First-principles data

BaZrNbSe5 (space group P-1) was studied in r²SCAN+rVV10 (remark: the magnetic order is undecided), where its net spin moment equals 0.00 μB/atom.

Al2CrO5 (space group Cmcm) was studied in HSE06 hybrid DFT, where its net spin moment equals 0.00 μB/atom.

Within r2SCAN meta-GGA, Sc3Zr2Co4Pd6Al5 (space group I-4m2) is found to have a net spin moment of 0.00 μB/atom.

Within r2SCAN meta-GGA, CdBe2O3 (space group Cmc21) is found to have a net spin moment of 0.00 μB/atom.